Relaxed structures from a DFT study of these cases:
- solid Ru(thd)3; molecular crystal, hypothetical packing copied from the Sc analogue, an ordered model of a disordered crystal
- gaseous Ru(thd)3; hypothetical packing copied from the Sc analogue, an ordered model of a disordered crystal

They can include metastable forms, forms that only their symmetry keeps from distorting, and reference structures, such as a clean host or a free molecule. Many lattices were held, and may come from another functional.

A free molecule (33 C, 57 H, 6 O and 1 Ru atoms, net moment 1 μB), relaxed in rev-vdW-DF2:
97
pbc="F F F"
H -4.14 -0.411 -1.626
H 2.191 3.049 2.421
H 2.296 -3.107 -0.936
H -4.112 3.268 -0.916
H -3.783 4.112 -2.454
H -2.44 3.729 -1.334
H -2.563 2.917 -4.344
H -2.021 1.228 -4.137
H -1.214 2.533 -3.229
H -5.297 1.419 -2.245
H -4.44 0.594 -3.581
H -4.913 2.299 -3.742
H -4.423 -3.219 1.998
H -4.522 -1.438 1.922
H -2.962 -2.225 2.282
H -3.187 -4.517 0.206
H -1.721 -3.519 0.453
H -2.438 -3.668 -1.175
H -5.387 -3.429 -0.296
H -4.688 -2.574 -1.689
H -5.554 -1.664 -0.416
H -1.334 4.101 3.135
H -1.788 3.425 4.724
H -2.193 2.54 3.222
H 1.091 4.272 3.96
H 0.576 3.57 5.509
H 1.914 2.823 4.61
H -0.6 1.363 5.633
H 0.689 0.574 4.68
H -1.005 0.47 4.134
H 3.835 4.015 -1.759
H 2.28 4.472 -1.009
H 2.374 3.021 -2.042
H 5.083 1.951 -0.978
H 3.627 0.94 -1.23
H 4.442 0.955 0.358
H 4.969 3.995 0.467
H 4.344 3.041 1.83
H 3.463 4.492 1.268
H -0.369 -2.94 -4.68
H -0.749 -3.481 -3.023
H -1.094 -1.798 -3.506
H 1.996 -3.717 -4.388
H 1.659 -4.266 -2.731
H 3.013 -3.141 -3.048
H 1.567 -1.362 -5.109
H 2.531 -0.722 -3.75
H 0.846 -0.182 -3.971
H 2.098 -3.597 3.616
H 0.83 -3.826 2.38
H 0.963 -2.266 3.234
H 4.05 -2.041 3.18
H 2.941 -0.701 2.753
H 4.215 -1.208 1.61
H 3.885 -4.242 1.991
H 4.043 -3.45 0.407
H 2.663 -4.539 0.735
O -1.47 1.443 -0.954
O -1.66 -1.014 0.505
O -0.554 1.297 1.78
O 1.33 1.46 -0.37
O 0.121 -0.689 -1.619
O 1.023 -0.858 1.153
C -3.196 -0.197 -1.137
C 1.551 2.424 1.807
C 1.669 -2.259 -0.68
C -2.575 1.03 -1.461
C -2.759 -1.117 -0.178
C 0.324 2.016 2.379
C 1.975 2.178 0.498
C 0.932 -1.689 -1.734
C 1.687 -1.855 0.666
C -3.392 3.365 -1.744
C -2.183 2.184 -3.614
C -4.537 1.545 -3.033
C -3.885 -2.308 1.692
C -2.669 -3.594 -0.1
C -4.871 -2.507 -0.605
C -1.436 3.167 3.712
C 0.939 3.324 4.499
C -0.263 1.125 4.611
C 2.916 3.619 -1.297
C 4.16 1.576 -0.508
C 4.048 3.619 0.94
C -0.386 -2.631 -3.623
C 1.981 -3.401 -3.332
C 1.523 -1.044 -4.055
C 1.54 -3.099 2.807
C 3.489 -1.569 2.358
C 3.319 -3.77 1.172
C -3.196 2.015 -2.462
C -3.565 -2.371 0.185
C -0.087 2.427 3.8
C 3.276 2.761 -0.067
C 1.029 -2.211 -3.175
C 2.518 -2.588 1.729
Ru -0.206 0.279 0.084

A free molecule (33 C, 57 H, 6 O and 1 Ru atoms, net moment 3 μB), relaxed in rev-vdW-DF2:
97
pbc="F F F"
H -4.088 -0.497 -1.804
H 2.301 2.927 2.417
H 2.276 -2.945 -0.956
H -4.283 3.291 -1.464
H -3.559 4.006 -2.933
H -2.559 3.747 -1.472
H -1.897 2.727 -4.301
H -1.478 1.038 -3.898
H -0.876 2.37 -2.873
H -5.083 1.29 -2.858
H -3.915 0.382 -3.861
H -4.346 2.054 -4.286
H -4.767 -3.415 1.722
H -5.177 -1.689 1.513
H -3.655 -2.147 2.322
H -2.897 -4.463 0.385
H -1.758 -3.215 0.977
H -1.948 -3.489 -0.774
H -5.023 -3.789 -0.76
H -4.126 -2.808 -1.944
H -5.458 -2.082 -0.998
H -1.135 4.15 3.4
H -1.47 3.481 5.021
H -2.034 2.617 3.558
H 1.362 4.236 4.008
H 0.947 3.557 5.598
H 2.183 2.761 4.602
H -0.283 1.382 5.821
H 0.901 0.557 4.77
H -0.835 0.503 4.362
H 3.646 4.03 -1.751
H 2.239 4.51 -0.762
H 2.076 3.196 -1.959
H 4.771 1.791 -1.383
H 3.204 0.944 -1.563
H 4.201 0.682 -0.108
H 5.051 3.591 0.301
H 4.446 2.577 1.631
H 3.706 4.172 1.304
H -0.719 -2.619 -4.614
H -1.131 -3.29 -3.014
H -1.392 -1.557 -3.338
H 1.544 -3.602 -4.376
H 1.258 -4.202 -2.725
H 2.652 -3.136 -3.07
H 1.274 -1.123 -4.923
H 2.307 -0.678 -3.536
H 0.661 -0.002 -3.671
H 2.377 -3.608 3.57
H 1.15 -4.004 2.334
H 1.006 -2.496 3.277
H 3.983 -1.693 3.218
H 2.641 -0.56 2.868
H 3.973 -0.757 1.699
H 4.239 -3.796 1.884
H 4.18 -2.918 0.338
H 3.056 -4.274 0.648
O -1.706 1.533 -0.626
O -2.085 -0.728 0.854
O -0.591 1.332 1.991
O 1.125 1.448 -0.314
O -0.23 -0.79 -1.326
O 0.773 -0.962 1.247
C -3.301 -0.181 -1.124
C 1.575 2.359 1.846
C 1.565 -2.194 -0.626
C -2.678 1.042 -1.392
C -2.986 -1.042 -0.056
C 0.386 2.02 2.504
C 1.888 2.098 0.497
C 0.674 -1.689 -1.585
C 1.593 -1.826 0.727
C -3.372 3.33 -2.083
C -1.732 2.021 -3.47
C -4.153 1.372 -3.442
C -4.35 -2.416 1.513
C -2.484 -3.46 0.188
C -4.612 -2.786 -0.956
C -1.217 3.217 3.982
C 1.221 3.296 4.564
C -0.037 1.135 4.775
C 2.754 3.653 -1.224
C 3.878 1.433 -0.846
C 4.141 3.275 0.836
C -0.723 -2.407 -3.533
C 1.595 -3.332 -3.309
C 1.272 -0.9 -3.844
C 1.719 -3.181 2.797
C 3.335 -1.288 2.424
C 3.562 -3.41 1.106
C -3 1.923 -2.596
C -3.621 -2.416 0.153
C 0.111 2.434 3.954
C 3.175 2.62 -0.157
C 0.711 -2.105 -3.057
C 2.564 -2.436 1.741
Ru -0.455 0.296 0.294

The crystal (RuC33H57O6, net moment 4 μB), relaxed in rev-vdW-DF2 with the lattice free:
{"group": "C2/c", "cell": {"a": 20.002, "b": 17.333, "c": 22.792, "beta": 114.32}, "sites": [["C", "4e", 0, 0.143, 0.75], ["C", "4e", 0, 0.353, 0.25], ["C", "8f", 0.0047, 0.095, 0.389], ["C", "8f", 0.0071, 0.4083, 0.8898], ["C", "8f", 0.0515, 0.1068, 0.7318], ["C", "8f", 0.0529, 0.1267, 0.1655], ["C", "8f", 0.0534, 0.3892, 0.3044], ["C", "8f", 0.0574, 0.4448, 0.6517], ["C", "8f", 0.0628, 0.3785, 0.8732], ["C", "8f", 0.0672, 0.058, 0.3902], ["C", "8f", 0.0936, 0.2161, 0.0968], ["C", "8f", 0.0982, 0.2558, 0.3535], ["C", "8f", 0.1007, 0.2404, 0.721], ["C", "8f", 0.1016, 0.131, 0.6497], ["C", "8f", 0.1036, 0.4418, 0.5622], ["C", "8f", 0.1045, 0.2496, 0.9235], ["C", "8f", 0.1069, 0.3699, 0.423], ["C", "8f", 0.1086, 0.1529, 0.7175], ["C", "8f", 0.1105, 0.3431, 0.3599], ["C", "8f", 0.1175, 0.1659, 0.1577], ["C", "8f", 0.1177, 0.4687, 0.6303], ["C", "8f", 0.1215, 0.0625, 0.5134], ["C", "8f", 0.1222, 0.4424, 0.1338], ["C", "8f", 0.1278, 0.3342, 0.9234], ["C", "8f", 0.128, 0.0567, 0.9535], ["C", "8f", 0.1294, 0.0323, 0.4534], ["C", "8f", 0.1509, 0.3683, 0.9912], ["C", "8f", 0.1611, 0.216, 0.2165], ["C", "8f", 0.1663, 0.0989, 0.1534], ["C", "8f", 0.1846, 0.1274, 0.7677], ["C", "8f", 0.1866, 0.3627, 0.3616], ["C", "8f", 0.1909, 0.4342, 0.6781], ["C", "8f", 0.1935, 0.3382, 0.9051], ["C", "8f", 0.2031, 0.0596, 0.4546], ["H", "4e", 0, 0.2057, 0.75], ["H", "4e", 0, 0.2903, 0.25], ["H", "8f", 0.0021, 0.1048, 0.4351], ["H", "8f", 0.0133, 0.3981, 0.9389], ["H", "8f", 0.0447, 0.24, 0.3531], ["H", "8f", 0.0478, 0.1489, 0.6126], ["H", "8f", 0.0482, 0.2615, 0.6844], ["H", "8f", 0.0531, 0.3558, 0.423], ["H", "8f", 0.0538, 0.4679, 0.5252], ["H", "8f", 0.0546, 0.2612, 0.0964], ["H", "8f", 0.0576, 0.245, 0.937], ["H", "8f", 0.0682, 0.1822, 0.0521], ["H", "8f", 0.0706, 0.4163, 0.0995], ["H", "8f", 0.072, 0.0398, 0.5174], ["H", "8f", 0.0754, 0.0783, 0.952], ["H", "8f", 0.0889, 0.2225, 0.8759], ["H", "8f", 0.0984, 0.3785, 0.5577], ["H", "8f", 0.1012, 0.2316, 0.3101], ["H", "8f", 0.105, 0.26, 0.7684], ["H", "8f", 0.1073, 0.0684, 0.6455], ["H", "8f", 0.109, 0.3601, 0.0102], ["H", "8f", 0.115, 0.4326, 0.4295], ["H", "8f", 0.1193, 0.1261, 0.5139], ["H", "8f", 0.1278, 0.265, 0.2201], ["H", "8f", 0.1324, 0.4222, 0.1825], ["H", "8f", 0.1349, 0.0796, 0.9113], ["H", "8f", 0.1385, 0.0658, 0.1086], ["H", "8f", 0.1408, 0.2272, 0.3955], ["H", "8f", 0.1423, 0.2449, 0.0957], ["H", "8f", 0.1447, 0.1605, 0.6397], ["H", "8f", 0.1449, 0.269, 0.7121], ["H", "8f", 0.1496, 0.3403, 0.4644], ["H", "8f", 0.1502, 0.4589, 0.5512], ["H", "8f", 0.1505, 0.2164, 0.9589], ["H", "8f", 0.1626, 0.4305, 0.9919], ["H", "8f", 0.1672, 0.4221, 0.1217], ["H", "8f", 0.1692, 0.0441, 0.5568], ["H", "8f", 0.1727, 0.0788, 0.9976], ["H", "8f", 0.1793, 0.1827, 0.2615], ["H", "8f", 0.1795, 0.0592, 0.1944], ["H", "8f", 0.1806, 0.3124, 0.8576], ["H", "8f", 0.1898, 0.3706, 0.6752], ["H", "8f", 0.1904, 0.0643, 0.7674], ["H", "8f", 0.1906, 0.3438, 0.317], ["H", "8f", 0.1926, 0.1453, 0.8167], ["H", "8f", 0.1967, 0.4253, 0.3669], ["H", "8f", 0.2014, 0.3394, 0.0247], ["H", "8f", 0.2018, 0.4509, 0.7277], ["H", "8f", 0.2067, 0.1232, 0.4555], ["H", "8f", 0.2098, 0.2391, 0.2115], ["H", "8f", 0.21, 0.3985, 0.9034], ["H", "8f", 0.2101, 0.0389, 0.4119], ["H", "8f", 0.218, 0.122, 0.1543], ["H", "8f", 0.2282, 0.1539, 0.7568], ["H", "8f", 0.2298, 0.333, 0.4025], ["H", "8f", 0.2364, 0.4547, 0.6667], ["H", "8f", 0.2405, 0.3069, 0.9412], ["H", "8f", 0.2485, 0.0375, 0.4982], ["O", "8f", 0.0571, 0.1232, 0.2232], ["O", "8f", 0.0573, 0.0331, 0.7261], ["O", "8f", 0.0608, 0.4631, 0.3135], ["O", "8f", 0.0618, 0.3817, 0.8165], ["O", "8f", 0.0726, 0.4633, 0.711], ["O", "8f", 0.0784, 0.0403, 0.3395], ["Ru", "4e", 0, 0.0447, 0.25], ["Ru", "4e", 0, 0.4594, 0.75]]}

A free molecule (33 C, 57 H, 6 O and 1 Ru atoms, net moment 1 μB), relaxed in rev-vdW-DF2:
97
pbc="F F F"
H -4.246 0.964 1.001
H 3.913 2.149 0.184
H 0.395 -3.685 -1.402
H -5.343 1.996 -0.619
H -5.352 3.758 -0.841
H -5.012 3.077 0.766
H -3.258 5.109 -0.782
H -1.674 4.32 -0.518
H -2.842 4.451 0.824
H -3.633 1.774 -2.512
H -2.141 2.75 -2.479
H -3.726 3.544 -2.735
H -3.126 -1.532 4.679
H -2.792 0.182 4.305
H -1.569 -1.062 3.931
H -3.512 -3.205 2.813
H -1.97 -2.734 2.035
H -3.493 -2.68 1.107
H -5.24 -1.476 3.344
H -5.266 -0.921 1.655
H -4.989 0.246 2.982
H 1.903 4.316 2.512
H 2.303 3.817 4.179
H 0.878 3.121 3.35
H 4.289 3.678 1.805
H 4.61 3.18 3.481
H 4.911 2.038 2.154
H 3.189 1.475 4.645
H 3.41 0.314 3.306
H 1.764 0.771 3.819
H 1.457 2.103 -3.535
H 3.018 2.541 -4.295
H 2.4 3.483 -2.91
H 3.838 0.164 -3.97
H 2.294 -0.291 -3.186
H 3.842 -0.58 -2.347
H 5.174 2.094 -3.109
H 5.216 1.392 -1.476
H 4.634 3.066 -1.721
H -1.452 -4.576 -2.286
H -2.004 -4.18 -3.929
H -0.29 -3.971 -3.505
H -2.11 -1.819 -4.751
H -0.408 -1.536 -4.292
H -1.686 -0.461 -3.664
H -3.781 -2.655 -3.041
H -3.352 -1.33 -1.914
H -3.266 -3.029 -1.374
H 2.74 -4.064 2.512
H 0.987 -3.87 2.234
H 1.996 -2.436 2.561
H 4.412 -3.239 0.798
H 3.667 -1.61 0.795
H 3.859 -2.51 -0.734
H 3.015 -5.265 0.335
H 2.431 -4.575 -1.196
H 1.267 -5.151 0.033
O -1.305 1.853 -0.254
O -1.257 -0.394 1.52
O 0.954 1.426 1.502
O 1.197 0.946 -1.31
O -1.031 -0.687 -1.245
O 1.226 -1.13 0.554
C -3.177 0.863 0.849
C 2.894 1.777 0.156
C 0.286 -2.676 -1.018
C -2.561 1.817 0.008
C -2.528 -0.139 1.577
C 2.173 1.805 1.371
C 2.392 1.405 -1.095
C -0.739 -1.9 -1.586
C 1.188 -2.293 -0.009
C -4.85 2.932 -0.314
C -2.742 4.287 -0.261
C -3.203 2.738 -2.195
C -2.647 -0.853 3.955
C -3.044 -2.509 2.098
C -4.776 -0.776 2.631
C 1.912 3.464 3.211
C 4.233 2.831 2.507
C 2.787 1.146 3.673
C 2.474 2.471 -3.339
C 3.301 0.114 -3.01
C 4.64 2.05 -2.146
C -1.319 -3.872 -3.123
C -1.449 -1.501 -3.929
C -3.1 -2.353 -2.229
C 1.975 -3.414 2.059
C 3.632 -2.61 0.34
C 2.23 -4.637 -0.115
C -3.36 2.937 -0.673
C -3.271 -1.054 2.559
C 2.797 2.323 2.674
C 3.221 1.521 -2.381
C -1.638 -2.431 -2.713
C 2.247 -3.256 0.549
Ru -0.037 0.343 0.131
